Simulation summary

With AM05+SOC, we obtain for L12 AuPd$_{3}$ a density of states N(E) averaged over approximately E$_{F}$ ± 0.2 eV of 1.382 states/eV per atom and an avg. Fermi velocity v$_{F}$ of 2.779 10⁵ m/s. With PET-OMAD-S (machine-learned potential), we obtain for Sc$_{2}$InAlC [P4/mmm] a V/N of 16.7 Å³/atom. With MACE-MPA-0 (machine-learned potential), we obtain for V$_{2}$MoRh [P4/mmm] a lowest zone-center optical phonon frequency (negative if imaginary) of 117.4 cm⁻¹. Calculations on RuIr$_{3}$ [Pmmm] with PBEsol yield a V/N of 13.9 Å³/atom. Calculations on Ge$_{11}$C [P3m1] with HSE06 yield a V/N of 21.1 Å³/atom. With PBEsol+SOC, we obtain for TiFeB$_{2}$ [Amm2] a net magnetization of 0.44 μB/atom. With PET-OMat-S (machine-learned potential), we obtain for Pb$_{4}$S$_{3}$Se [C2/m] a V/N of 27.8 Å³/atom. With rev-vdW-DF2, we obtain for CaAs$_{2}$S$_{4}$ [R$\bar{3}$m] (remark: doubtful) a hole conductivity effective mass (directional harmonic mean) of 2.999 m₀.